Computed values

Compound  Symmetry  Functional  Remark  Relative energy vs. the Pnma polymorph [meV atom⁻¹]
platinum monosilicide  F-43m  SevenNet-0 (machine-learned potential)  -  363.4
strontium zirconium trioxide  P4/mbm  vdW-DF-C09  -  17.04
germanium(II) sulfide  F-43m  r2SCAN+rVV10  -  451.5
MnSeO4  Cmcm  SevenNet-l3i5 (machine-learned potential)  doubtful: it includes the strain energy of another functional's geometry  0.62
bismuth(III) fluoride  P6₃/mmc  LDA  doubtful: it includes the strain energy of another functional's geometry  30.58
stannous sulfide  P6₃mc  CHGNet 0.3.0 (machine-learned potential)  -  59.58
trigonal barium silicide  -  PET-OMat-S (machine-learned potential)  -  12.97
plumbous fluoride  P4₂/mnm  r2SCAN  doubtful: it includes the strain energy of another functional's geometry  94.21
cubic strontium hafnium oxide  Pm-3m  PET-MAD-S 1.6+D3(BJ) (machine-learned potential)  -  44.83